Simulation summary

* calcium lanthanum sulfide (CaLa₂S₄) in I4̄2d, No. 122, +2% biaxial strain in (001), no Poisson relaxation: PBEsol hole conductivity effective mass (directional harmonic mean) 0.824 m0, elastic strain energy 9.330 meV per atom, avg. in-plane stress (+ = tension) 3.155 GPa
* Zn₄GeSiO₈ in I4̄, No. 82: PBEsol (remark: doubtful) hole conductivity effective mass (directional harmonic mean) 2.782 m0
* sodium hexafluoroindate (Na₃InF₆) in Fm3̄m, No. 225: SCAN (remark: doubtful) hole conductivity effective mass (directional harmonic mean) 2.893 m0
* YInAlN₃ in I4mm, No. 107: PBE hole conductivity effective mass (directional harmonic mean) 0.282 m0
* KBiHf2O6 in I-42m: r2SCAN (remark: doubtful) hole conductivity effective mass (directional harmonic mean) 2.453 m0
* Na₂HgF₄ in I4/mmm, No. 139, under an applied pressure of 2 GPa: PBE+D4 hole conductivity effective mass (directional harmonic mean) 0.806 m0
* Cd2STe in Cm: r2SCAN+rVV10 hole conductivity effective mass (directional harmonic mean) 0.267 m0
* SnSiTe₂F₂ in Pmn2₁, No. 31: LDA hole conductivity effective mass (directional harmonic mean) 0.597 m0
* Sr₂HfSnO₆ in I4/m, No. 87: PBEsol (remark: doubtful) hole conductivity effective mass (directional harmonic mean) 2.077 m0
* La₂ScAl₃O₉ in P3̄m1, No. 164, constrained to the La₂YAl₃O₉ lattice: r2SCAN+rVV10 hole conductivity effective mass (directional harmonic mean) 0.823 m0
* Sr₂ZrTiO₆ in I4/m, No. 87, +3% biaxial strain in (110), no Poisson relaxation: PBE (remark: doubtful) hole conductivity effective mass (directional harmonic mean) 1.933 m0
* InGaS₂, two-dimensional (2D) nanosheet, constrained to the InGaSe₂ lattice: LDA (remark: doubtful) hole conductivity effective mass (directional harmonic mean) 2.050 m0
* PZT 50/50 (Pb₂ZrTiO₆) in P4mm, No. 99, (001) plane strained biaxially by +1.6%: PBEsol hole conductivity effective mass (directional harmonic mean) 0.536 m0, elastic strain energy 3.853 meV per atom, avg. in-plane stress (+ = tension) 3.044 GPa
* Cd₂SeTe in Cm, No. 8, (001) plane strained biaxially by +2%: r2SCAN hole conductivity effective mass (directional harmonic mean) 0.258 m0, elastic strain energy 5.993 meV per atom, avg. in-plane stress (+ = tension) 1.472 GPa
* MgZn₂O₃ in Cc, No. 9, -4.5% strain applied along the [001] axis: optB88-vdW hole conductivity effective mass (directional harmonic mean) 0.804 m0
* Ta₃NbO₁₀ in P4mm, No. 99: PBEsol hole conductivity effective mass (directional harmonic mean) 1.516 m0
* Sc₃V₃N₈ in P6̄, No. 174: PBEsol hole conductivity effective mass (directional harmonic mean) 1.179 m0
* Ga₂AlBN₄ in Cm, No. 8, under an applied pressure of 4.5 GPa: rVV10 (remark: doubtful) hole conductivity effective mass (directional harmonic mean) 0.933 m0
* Ca₂F₃Cl in R3m, No. 160: r2SCAN hole conductivity effective mass (directional harmonic mean) 1.949 m0
* cubic cadmium sulfide in F4̄3m, No. 216: LDA+SOC hole conductivity effective mass (directional harmonic mean) 0.245 m0; vs lab value: CdS (wurtzite, P63mc): hole mass 0.8 m_e
* In₃ScAl₂N₆ in P31m, No. 157: LAK hole conductivity effective mass (directional harmonic mean) 0.660 m0
* vacancy-ordered double perovskite cesium hexachloroplatinate in Fm3̄m, No. 225, (001) plane strained biaxially by -1.5%: WC hole conductivity effective mass (directional harmonic mean) 3.109 m0
* Na₂YAuCl₆ in Fm3̄m, No. 225, under an applied pressure of 4 GPa: optB88-vdW hole conductivity effective mass (directional harmonic mean) 0.671 m0
* KMgSb in P4/nmm, No. 129, (110) plane strained biaxially by -1.5%: r2SCAN+D4 (remark: doubtful) hole conductivity effective mass (directional harmonic mean) 0.568 m0
* Hf₂Zr₃O₁₀ in R3̄m, No. 166: PBEsol hole conductivity effective mass (directional harmonic mean) 0.705 m0
* lanthanum tantalate (LaTaO₄) in P4̄m2, No. 115, constrained to the LuTaO₄ lattice: r2SCAN hole conductivity effective mass (directional harmonic mean) 1.081 m0
* Cd₂ZnF₆ in P3̄m1, No. 164: PBEsol (remark: doubtful) hole conductivity effective mass (directional harmonic mean) 3.697 m0
* Ba2BiSbO6 in Fm-3m: GLLB-SC hole conductivity effective mass (directional harmonic mean) 0.684 m0
* Ba₂TiZrO₆ in P4/mmm, No. 123, -1% strain applied along the [100] axis: LAK hole conductivity effective mass (directional harmonic mean) 1.389 m0
* GaInO3 in R3m: PBEsol hole conductivity effective mass (directional harmonic mean) 2.291 m0
* CdSnGe2O7 in C2, +2% uniaxial strain along [100]: LAK hole conductivity effective mass (directional harmonic mean) 2.511 m0
* BaSr2Zr3O9 in P4/mmm: r2SCAN+rVV10 (remark: doubtful) hole conductivity effective mass (directional harmonic mean) 1.303 m0